DFT results

[DFT-r2SCAN] In₅NiY₃ in P-62m, (10-10) facet, film thickness 19.1 Å: calculated electronic band gap = 0.00 eV
[DFT-r2SCAN] Ga₂S₃ in Cm, Ge_Ga (site 4 of 4), 1 out of 12: unit-cell edge length a = 16.13 Å, cell parameter along the b axis = 3.713 Å, c lattice constant = 8.972 Å, avg. dopant–NN distance (4 neighbors) = 2.415 Å, lattice volume change on a per-atom basis = 1.008 %
[DFT-PBEsol] CdMgTe₂ in Pmc2₁: volume per atom = 33.8 A^3/atom
[DFT-PBEsol] In₃PdRh₂Mg₃ in P-62m: average DOS within approximately ±0.4 eV of the Fermi level = 0.441 states/eV per atom
[PET-MAD-S 1.6 (machine-learned potential)] MgCa₄Sr in P4/mmm, (101) facet, film thickness 11.6 Å: surface formation energy = 0.58 J m⁻²
[MACE-MPA-0 (machine-learned potential)] α-quartz SiO₂ in P3₂21, (0001) facet, film thickness 5.5 Å: surface formation energy = 2.20 J m⁻² [experiment: SiO2 (quartz, P3121): mean surface energy = 0.78 J/m² (powder)]
[DFT-r2SCAN] CdCo₂Si in Cmmm: unit-cell edge length a = 3.881 Å, cell parameter along the b axis = 3.877 Å, c lattice constant = 6.564 Å, ρ = 8.689 g/cm^3, average nearest-neighbour interatomic distance = 2.432 Å, mean nearest-neighbour (NN) distance of cadmium for a coordination number of 14 = 2.841 Å
[DFT-PBEsol] Sc4H11F in Cm, neutral O interstitial, 32-atom cell, from the pure elements: defect formation energy = -2.99 eV
[PET-OMat-S (machine-learned potential)] Mo₃W₂Ta₃ in Immm: formation energy = -0.16 eV per atom
[SevenNet-0+D3(BJ) (machine-learned potential)] roquesite (InCuS₂), Bi_In, 1 out of 8: ΔE_sub = 1.23 eV
[HSE06+D3(BJ)] VPt3S8 in P-3m1, Bi substituting for Pt (site 1 of 2), 1 in 9: average DOS within approximately ±0.4 eV of the Fermi level = 0.147 states/eV per atom, spin polarization near the Fermi level = 68.74 %, largest local spin magnetic moment μ_spin = 1.206 Bohr magnetons
[DD-PBE0] InGaAlSb3 in Pm: calculated widest DOS gap near the Fermi level EF = 0.474 eV, calculated energy gap between occupied and unoccupied states = 0.474 eV
[DFT-r2SCAN] L21 AlNi₂Hf, Ga_Hf, 1 out of 8: average DOS within approximately ±0.4 eV of the Fermi level = 0.584 states/eV per atom
[DFT-HSE06] Ga₂Pt₂Ca in P4/nmm, neutral Pt_Ca, calculated in a cell of 30 atoms: average DOS within approximately ±0.4 eV of the Fermi level = 0.319 states/eV per atom
[TM] Nb4InC2P in P-6m2: average DOS within approximately ±0.2 eV of the Fermi level = 0.436 states/eV per atom
[DFT-r2SCAN] Ruddlesden-Popper Cu₂K₃F₇: unit-cell edge length a = 4.031 Å, c lattice constant = 20.84 Å [experiment: a = 4.156, c = 20.52 Å (Sr3Ti2O7 type, single crystal, X-ray diffraction)]
[DFT-PBEsol] Al₃BP₂As₂ in Pmm2, neutral V_B, supercell size: 72 atoms, reference: pure elements: defect formation energy = 1.13 eV
[DFT-HSE06] Ga₆NiLa₂ in Fm-3m, (110) facet, film thickness 12.5 Å: average DOS within approximately ±0.2 eV of the Fermi level = 0.409 states/eV per atom
[DFT-HSE06] Pd₂Te₃ in R-3m, neutral Te_Pd, calculated in a cell of 35 atoms: average DOS within approximately ±0.4 eV of the Fermi level = 0.454 states/eV per atom
[DFT-HSE06] Pd₃ZrSc₂ in P4/mmm: average DOS within approximately ±0.2 eV of the Fermi level = 0.676 states/eV per atom
[PET-MAD-S 1.6 (machine-learned potential)] Ga₆Y₂As₃N₅ in Amm2: Debye temperature from elastic constants = 413.1 K
[HSEsol] CuRhHf₄ in P4/mmm, neutral V_Hf (next to 4 Cu and 9 Hf), calculated in a cell of 24 atoms: average DOS within approximately ±0.4 eV of the Fermi level = 0.653 states/eV per atom
[DFT-HSE06] NbAgRb₂S₄ in Fddd, (010) facet, film thickness 13.5 Å: calculated direct band gap = 2.679 eV
[SG4] WSi₃C₄ in Cm, (010) facet, film thickness 7.7 Å (remark: doubtful: it includes the strain energy of another functional's geometry): surface formation energy = 2.23 J m⁻²
[RPA@r²SCAN] PdCr₃ in Pm-3n (remark: doubtful: it includes the strain energy of another functional's geometry): formation energy = 0.18 eV per atom
[DFT-r2SCAN] Si₃C₂Sn in P3m1, B_C (site 2 of 4), 1 out of 12: average DOS within approximately ±0.4 eV of the Fermi level = 0.053 states/eV per atom
[DFT-PBEsol] La2ScTiO6 in P21/c, (010) surface, 5.7 Å film: calculated electronic band gap = 0.35 eV
[DFT-r2SCAN] Ir₂Ta in I4₁/amd: calculated electronic band gap = 0.00 eV
[SevenNet-0 (machine-learned potential)] Al₃Cu₃Ir₂ in P3m1: lowest optical phonon frequency at Γ (imaginary shown as negative) = 42.41 cm^-1
[DFT-PBEsol] Ga₆PAs₅ in P31m, neutral V_Ga (site 3 of 3), calculated in a cell of 36 atoms (remark: doubtful): total spin magnetic moment of the cell = 0.226 Bohr magnetons, largest local spin magnetic moment μ_spin = 0.037 Bohr magnetons
[DFT-HSE06] Ti₃Pb₂BaO₉ in Pm, neutral Ba_Pb (site 1 of 2), calculated in a cell of 30 atoms: calculated widest DOS gap near the Fermi level EF = 3.248 eV, calculated energy gap between occupied and unoccupied states = 3.248 eV
[rev-vdW-DF2] D022 Al₃V in I4/mmm, Ge_V, 1 out of 9 (remark: doubtful: it includes the strain energy of another functional's geometry): ΔE_sub = 3.03 eV